crystal, space group, functional, density [g/cm³], cohesive energy [eV/atom], states at Fermi level [per eV per atom], observed
NbN, I4/m, r²SCAN, 6.78, 6.59, 0.442, "NbN (B1 (NaCl), Fm-3m): density 8.43 g/cm³; NbN (NaCl type, Fm-3m): cohesive energy 7.405 eV per atom"